At the DFT (PBEsol) level, neutral interstitial carbon in InRu3Zr2 (space group P4/mmm, no. 123) (pure-element reservoirs, 24-atom supercell) shows a formation energy E_f of 0.88 eV.
At the BEEF-vdW level, a neutral native gallium interstitial in Ga4IrLa2Pt3 (space group P-4m2, no. 115) (pure-element reservoirs, 30-atom supercell) (remark: doubtful: it includes the strain energy of another functional's geometry) shows a formation energy E_f of 2.11 eV.
At the PET-MAD-S 1.6 (machine-learned potential) level, a neutral lead-site vacancy (next to 2 S, 1 Se and 3 Te) in Pb4SSeTe2 (space group P2/m, no. 10) (pure-element reservoirs, 32-atom supercell) shows a formation energy E_f of 1.31 eV.
At the HSE06 hybrid DFT level, a neutral Al-on-Mg antisite (site 3 of 3) in Mg3Al2GeO8 (space group Cm) (28-atom cell, from the pure elements) (remark: doubtful: it includes the strain energy of another functional's geometry) shows a formation energy E_f of 1.09 eV.
At the DFT (PBEsol) level, a neutral gallium antisite on the aluminum site (next to 1 N) in AlGa2NP2 (space group Cm, no. 8) (pure-element reservoirs, 36-atom supercell) shows a formation energy E_f of 0.41 eV.
At the r2SCAN meta-GGA level, a neutral Al-on-Ir antisite in IrRh4Al5 (space group P4/mmm) (40-atom cell, from the pure elements) shows a formation energy E_f of 2.52 eV.
At the DFT (PBEsol) level, a neutral Co vacancy in CoS2 (space group Pa-3) (24-atom cell, Co-rich) shows a formation energy E_f of 1.26 eV.
According to vdW-DF2, a neutral silver-site vacancy in AgCa2Pd3 (space group R-3m, no. 166) (pure-element reservoirs, 24-atom supercell) (remark: doubtful: it includes the strain energy of another functional's geometry) has a formation energy E_f of 0.38 eV.
According to MACE-MPA-0+D3(BJ) (machine-learned potential), a neutral Te vacancy (site 3 of 3) in MgCd3SeTe3 (space group R3m) (32-atom cell, from the pure elements) has a formation energy E_f of 2.23 eV.
According to SevenNet-l3i5 (machine-learned potential), a neutral potassium-site vacancy (3-fold site) in KSbO3-type BiKO3 (pure-element reservoirs, 60-atom supercell) has a formation energy E_f of 3.82 eV.
At the r2SCAN+rVV10 level, a neutral zinc antisite on the copper site (site 1 of 2) in Ca2Cu3Zn (space group Fmmm, no. 69) (pure-element reservoirs, 36-atom supercell) (remark: doubtful: it includes the strain energy of another functional's geometry) shows a formation energy E_f of -0.35 eV.
According to r2SCAN meta-GGA, a neutral silicon antisite on the germanium site (site 12 of 13) in Ge13SiSn2 (space group P3m1, no. 156) (pure-element reservoirs, 48-atom supercell) has a formation energy E_f of 0.10 eV.